DFT results

| Compound | Space group | System | Theory | Remark | Result |
|---|---|---|---|---|---|
| GaSb (gallium antimonide) | - | point defect B(Ga), with the pure elements as reservoirs | rev-vdW-DF2 with HSE06 band edges | an unsure finite-size correction; not checked against measurements | defect formation energy at mid-gap 1.52 eV; q minimizing the formation energy E_f(q) at E_F = E_g/2 above the VBM 0.00 e |
| Pca2_1 Hf₀.₅Zr₀.₅O₂:(Gd,Ti) with 12.5% Gd and 6.25% Ti on the cation sublattice and 3.12% charge-compensating V_O on the O sublattice | - | stress-free, one quasi-random Hf13Zr13Gd4Ti2O62 cell, single domain, axis 1 the long one and 3 along the polarization as counted from fluorite | HSE06 hybrid DFT | not checked against measurements; the polar phase is strongly distorted | piezoelectric modulus e33 -0.59 C/m²; piezoelectric modulus e31 -0.84 C/m²; piezoelectric modulus e32 -0.55 C/m²; piezoelectric modulus e15 0.02 C/m²; piezoelectric modulus e24 0.65 C/m² |
| amorphous HfF4 | - | reaction Hf* + CO(g) → Hf(CO)* at a top Hf atom (originally bonded to 6 F), 1.39 nm² cell | ωB97M-V//r2SCAN+rVV10 | not checked against measurements; one site of one small amorphous model | reaction energy for uptake of the ligand -0.48 eV |
| Si(ads) on the Ta (110) facet | - | 1.6 Si atoms/nm², most stable site | rev-vdW-DF2 | - | height h of Si above the top atoms of the bare surface 1.65 Å; nearest-neighbor Si–Ta distance 2.48 Å; QTAIM charge of Si -0.66 e |
| gas-phase DEA reaction TiOCl + e⁻ → TiCl + O⁻ | - | - | ωB97M-V//ωB97X-D3(BJ) | not checked against measurements; unsure, as CCSD(T) disagrees | minimum energy thermochemically required for the reaction at 0 K 5.40 eV |
| third intermediate in the aqueous cleavage of the Si-N bond of Si(NH2)2F-N(SiH3)2 (a cluster model of silicon nitride) by acid hydrolysis with H3O⁺ | - | 3 further explicit waters, etchant at 1 mol/L, associative path; at this point: adduct | B3LYP-D4/C-PCM | - | Si–N_LG distance (LG: leaving group) 1.734 Å; new Si–O bond length 1.639 Å; ∠(new ligand–central atom–leaving group) 119 ° |
| Al(acac)Cl adsorbed on Al-terminated RuAl(100) | - | acac: acetylacetonate | r2SCAN+rVV10//rev-vdW-DF2 | the same calculation in rev-vdW-DF2 missed its lab check | formation energy with Al(s), CH₄(g), H₂O(g), HCl(g) and H₂(g) as reference species 0.63 eV |
| the gas-phase dissociative electron attachment e⁻ + Si(allyl)Cl3 → SiCl3 + allyl⁻ | - | - | B2GP-PLYP-D3(BJ)//ωB97X-D3(BJ) | not checked against measurements | minimum energy thermochemically required for the reaction at 0 K 2.82 eV |
| the gas-phase dissociation AsFCl → AsCl + F | - | - | PBE0-D3(BJ)//ωB97X-D3(BJ) | not checked against measurements | bond strength (BDE, 0 K) 4.28 eV |
| an extra Ru atom in amorphous LaAlO3 | - | charge -1, Fermi level at mid-gap, mean over cells' lowest sites | PBEsol on r2SCAN geometries | not checked against measurements; a learned potential made the glass | dissolution energy relative to bulk Ru 4.64 eV; solution energy relative to a free Ru atom -3.13 eV |
| amorphous InGaZnO4 (cooled at 270 K/ps) | - | O atom (neighbours Ga at 1.80 Å (which has 4 O), Zn at 1.94 Å (4 O), Zn at 1.96 Å (4 O); 2.43 Å from the defect) at interstitial H (charge 0; as H on metal; nearest metals Zn at 1.8 Å, Ga at 2.3 Å, Zn at 2.4 Å, Ga at 2.5 Å and Ga at 3.3 Å) | HSE06 on r2SCAN geometries | a learned potential made the glass; the structure isn't a minimum in HSE06; this form is never the stable one in HSE06 | integrated s spin density within the atom's PAW sphere 0.004 electrons; spin-up minus spin-down p occupancy of the atom's PAW sphere 0.071 electrons |
| titanium substituting for tungsten next to one hydrogen adatom in free-standing monolayer 2H-WS₂ | - | - | dielectric-dependent range-separated hybrid r2SCAN | - | stable defect charge q (E_F = midgap) -1 e; highest accessible stable charge state q 1 e; lowest stable charge state -1 e |
| interstitial O in amorphous In-Ga-Zn-O with an In:Ga:Zn atomic ratio of 3:1:1 | - | at a site where it rests at charge 0 as a peroxide ion, with O bonded to In at 2.19 Å, In at 2.25 Å, and O bonded to Zn at 2.05 Å, In at 2.23 Å | r2SCAN meta-GGA | a learned potential made the glass; not checked against measurements, and a related check on crystals missed; one site in one model; includes a lasting rearrangement of the glass | (0/-2) charge transition level above the VBM 0.61 eV |
| NiAl | Pm-3m | dissolved In, rich limits set by the pure elements or spontaneous vacancies, ignoring other compounds | optB86b-vdW on r2SCAN geometries | the same calculation in r2SCAN missed its lab check; this route is in doubt | equilibrium activation energy Q for diffusion via Ni vacancies in the Ni-rich limit, measured from its lowest-energy site 6.14 eV; equilibrium activation energy for diffusion by the Al vacancy mechanism, relative to its most stable site (Ni-rich limit) 2.43 eV; equilibrium activation energy for diffusion by the Ni vacancy mechanism, relative to its most stable site (Al-rich limit) 2.95 eV; equilibrium activation energy Q for diffusion via Al vacancies in the Al-rich limit, measured from its lowest-energy site 3.50 eV |
| quartz (silica) | P3₂21 | point defect Kᵢ, in its lowest form at each charge | HSE06 hybrid DFT | a doubtful state; not checked against measurements | (+1/-1) charge transition level above the VBM 6.49 eV |
| unmodified copper (111) | - | ordered monolayer of the phosphonic acid C8H19O3P (R-PO(OH)2 → RPO3* + H2, R = octyl) | BEEF-vdW on rev-vdW-DF2 geometries | not checked against measurements; a small difference, which magnifies errors | ΔE per added molecule (3.64 → 4.55 molecules/nm², ΔE < 0 favorable) -2.1 eV |
| hydroxylated rutile SnO2(110), with 4.7 terminal OH and 4.7 bridging OH per nm², after adsorbing 0.8 HF per nm² | - | 1.29 nm² cell | r2SCAN+rVV10 | from a provisional projection; sensitive to the slab's thickness | avg. ICOHP (Sn–O back bonds, intact), before modification, surface Sn binding 1 added F -4.54 eV; mean ICOHP of the intact Sn–O back bonds after modification, for surface Sn bonded to 1 added F -4.68 eV |
| a-WO₃ with 4.1 OH/nm² (W native oxide model) | - | reaction O-H* + Hf(NMe2)4 → O-Hf(NMe2)3* + HNMe2 (Hf(NMe2)4 = tetrakis(dimethylamido)hafnium) at a full inhibitor layer of trimethoxy(propyl)silane (bound by Si(nPr)(OMe)3 + H* → SiC5H13O2* + CH4O; 2.0 per nm²), 1.46 nm² cell | HSE06-D3(BJ)//r2SCAN+rVV10 | not checked against measurements; its electronic state is in doubt; one patch of a glass that a learned potential made | reaction energy from the separated reactants to the separated products -0.86 eV |
| CoSi₂ (cobalt disilicide) | Fm3̄m | vacancy-mediated Ag diffusion, on Si's site, paired with a vacancy of Si | optB86b-vdW on r2SCAN geometries | not checked against measurements; a structure wasn't relaxed in its final electronic state; the host rearranges differently round the pair and the lone vacancy | solute–vacancy binding energy (positive = attractive) 0.75 eV |
| H-covered GaN(000-1) | - | reaction H* + H* → H2(g) (recombinative desorption) at two neighbouring top atoms (N-H and N-H), H on three top atoms in four, 1.05 nm² cell | r2SCAN+rVV10 | not checked against measurements; its electronic state is in doubt | E_rxn, adsorbed final state, no desorption 4.73 eV; energy needed to release the adsorbed product into the gas phase 0.06 eV |
| amorphous SiO2 on rutile SnO2(101) | - | Sn atom (bonded to 6 O at 1.98 to 2.12 Å; 1.3 Å into the rutile SnO2 from the interface) in a stack | HSE06 hybrid DFT | one small model of the interface | IAO partial charge on Sn in the ground state 1.81 e |
| HfSiO₄ (hafnium silicate) | I4₁/amd | point defect Clᵢ | G0W0@r2SCAN + r2SCAN relaxation energies | a lower state may be missing; the guest may have taken a host atom's site; the host's gap may be too narrow; the carriers probably lie mostly on the host's atoms; not converged with the cell's size; not checked against measurements | (-1/-3) charge transition level above the VBM 6.48 eV |
| Te-doped Si (Fd-3m, 3.12 at.% substitutional Te, 1.5×10²¹ cm⁻³) | - | periodic array of neutral dopants, at the undoped r2SCAN lattice | r2SCAN meta-GGA | - | average relative lattice constant change expected on relaxing the supercell 0.521 %; dopant lattice expansion coefficient β = (Δa/a)/N 3.36 Å^3 |
| Si (silicon) | - | nearest-neighbor V(Si)–Liᵢ pair, charge +1, spin 1, about Cs symmetry, nucleus: Si with 4 Si at 2.36 to 2.38 Å, 6.86 Å from the atom with the most spin | r2SCAN on HSE06 geometries | the isotropic part lacks core polarization | isotropic hyperfine constant a(²⁹Si) -11.1 MHz; ²⁹Si anisotropic hyperfine parameter b (with A∥ = a + 2b) -2.43 MHz |
| second intermediate in Sn–O bond cleavage of Sn(OH)₃-OSn(OH)₃ (SnO₂ cluster model) by H₃PO₄ in water | - | 3 further explicit waters, etchant at 1 mol/L, a path on which the metal first binds the new group; at this point: with the bond whole and a new group other than water on the metal | B3LYP-D4/C-PCM | - | Sn–O_LG distance (LG: leaving group) 2.110 Å |
| Sc3P2 | Pnma | - | optB88-vdW//rev-vdW-DF2 | not checked against measurements | heat of formation (from solid Sc and black phosphorus) -1.37 eV per atom |
| bimolecular oxidative-addition reaction between Ir(CH₂CHCH₂)(CO)₂(g) and H₂(g) producing IrH₂(CH₂CHCH₂)(CO)₂(g) | - | - | ωB97X-D3(BJ) | - | Hirshfeld partial charge on the Ir atom of the first reactant 0.00 e; length of the reacting H–H bond in the second reactant 0.76 Å; MBO(H–H) for the reacting bond in the second reactant 1.00 |
| HF on the fluorinated rutile TiO₂(110) surface carrying 5.2 terminal and 5.2 bridging F atoms per nm² | - | coverage 0.87 per nm², intact | r2SCAN+rVV10 | the surface is metastable, as it has a lower form | Q_Bader(adsorbate), net -0.01 e; vacuum level shift upon adsorption 0.19 eV |
| gas-phase dissociative electron attachment e⁻ + InHEt2 → InEt2 + H⁻ | - | - | PBE0-D3(BJ)//ωB97X-D3(BJ) | not checked against measurements | minimum energy thermochemically required for the reaction at 0 K 2.26 eV |
| gas-phase dissociative electron attachment e⁻ + Si(OMe)3(OtBu) → Si(OMe)3 + OtBu⁻ | - | - | r2SCAN-D4//ωB97X-D3(BJ) | not checked against measurements | minimum energy thermochemically required for the reaction at 0 K 3.36 eV |
| vacuum-separated ZrO₂ (1̄11) slab containing 5 cation layers and constructed from the monoclinic structure (space group P21/c) | - | with 1 HCl taken up on each face per 44 Å² cell | r2SCAN on r2SCAN+rVV10 geometries | not checked against measurements | surface energy (mean of both faces, relative to the crystal and free HCl at 0 K) 0.44 J/m^2; E_rel w.r.t. monoclinic P21/c bulk and HCl(g) at 0 K 122.5 meV per cation; ΔE per adsorbed HCl with respect to the clean film (negative when adsorption is favored) -1.933 eV |
| gaseous Ti(NH2)(NMe2) | - | name: amido(dimethylamido)titanium | PBE0-D3(BJ)//ωB97X-D3(BJ) | the singlet is spin-contaminated, so the true gap is probably about twice this; a structure keeps a stray imaginary mode | electronic energy difference (singlet minus triplet) 0.36 eV |